Simulation summary

The (100) surface of AgZnPS4 (I-4) (14.2 Å film) was studied in GAM, where its CBM depth below vacuum equals 3.48 eV. Within HSE06+D3(BJ), a neutral selenium vacancy (V(Se)) (site 5 of 5) in Zr2Hf2Se5Te3 (P3m1) (36-atom host supercell) is found to have a near-Fermi-level density of states (DOS, window half-width ≈ 0.4 eV) of 0.249 states/eV per atom. copper pyrovanadate(010) (Fdd2) (5.1 Å thick) was studied in r2SCAN+D3(BJ) (remark: not the ground state), where its ionisation energy equals 7.29 eV. Ir3Rh3Pt (R-3) was studied in DFT-HSE06, where its theoretical band-gap energy equals 0.00 eV.